{"formula": "trigonal InGeTe3", "sg": "P-31m", "case": "at 600 K", "xc": "r²SCAN+rVV10", "cubic anharmonicity of the forces at classical thermal amplitudes as a percentage of the harmonic term": 28, "Γ_4ph as a percentage of Γ_total for heat-carrying phonons": 12, "percentage contribution of tunneling to thermal conductivity": 14}